First-principles data

Formula & Symmetry & Case & Method & Remark & Result \\
\hline
CoSi & P213 & 0.2 at.% excess Co & r²SCAN + transition-state theory with r²SCAN vibrations & this method missed its lab check on diffusion in compounds; the vibrations' electronic state is unsure; a lower path may exist & lg D of Si at 100 °C, mass-transport diffusivity rather than tracer diffusivity, D in cm² s⁻¹ -27.7; lg D of Si at 300 °C, mass-transport diffusivity rather than tracer diffusivity, D in cm² s⁻¹ -18.9; lg D of Si at 400 °C, mass-transport diffusivity rather than tracer diffusivity, D in cm² s⁻¹ -16.4; pre-exponential term D$_{0}$ of Si diffusion (net transport, not tracer) 0.007 cm²/s \\
Pd2Si & P-62m & stoichiometric crystal & RPBE + transition-state theory with r²SCAN vibrations & the same calculation in r2SCAN missed its lab check on diffusion in compounds; the vibrations may not be converged with the k-points; the crystal distorts easily, so it may depend on the cell; may be far off, as the crystal is nearly unstable; a lower path may exist & log₁₀ of the c-axis Si diffusivity for net mass transport (not the tracer diffusivity) in cm²/s at 100 °C -15.1; log₁₀ of the c-axis Si diffusivity for net mass transport (not the tracer diffusivity) in cm²/s at 300 °C -12.5; log₁₀ of the c-axis Si diffusivity for net mass transport (not the tracer diffusivity) in cm²/s at 400 °C -11.9 \\